First-principles data

HfSiS4 (space group No. 12) by r²SCAN+rVV10 -> total magnetic moment per atom 0.00 μB per atom
ScAu2Al (space group Fm-3m) by r²SCAN+rVV10 -> total magnetic moment per atom 0.00 μB per atom
BaLa5Sb3 (space group I4/mmm) by DFT-PBE -> total magnetic moment per atom 0.00 μB per atom
Rb2SeCl6 (space group No. 225) by r²SCAN+rVV10 -> total magnetic moment per atom 0.00 μB per atom
Hf2Ge3Sb (space group No. 99) by DFT-r2SCAN -> total magnetic moment per atom 0.00 μB per atom
ZnInAlSe4 (space group No. 82) by r²SCAN+rVV10 -> total magnetic moment per atom 0.00 μB per atom
SmCdSn (space group Pnma) by DFT-r2SCAN (remark: 4f moments left out) -> total magnetic moment per atom 0.00 μB per atom
CsPt3Ag2 (space group No. 191) by DFT-PBE -> total magnetic moment per atom 0.00 μB per atom
Sc2O3 (space group No. 167) by DFT-r2SCAN -> total magnetic moment per atom 0.00 μB per atom
hcp Rh (space group No. 194) by DFT-PBE -> total magnetic moment per atom 0.00 μB per atom
Hf2NiGa8 (space group P4/mmm) by DFT-r2SCAN -> total magnetic moment per atom 0.00 μB per atom
AcIr2B2 (space group I4/mmm) by DFT-r2SCAN -> total magnetic moment per atom 0.00 μB per atom
TiNb4Si3 (space group No. 140) by DFT-r2SCAN -> total magnetic moment per atom 0.00 μB per atom
Cs2Cu5Au13 (space group No. 12) by DFT-PBE -> total magnetic moment per atom 0.00 μB per atom
LiTl2CoCl6 (space group No. 225) by r²SCAN+rVV10 -> total magnetic moment per atom 0.00 μB per atom
iodargyrite (AgI) by r²SCAN+rVV10 -> total magnetic moment per atom 0.00 μB per atom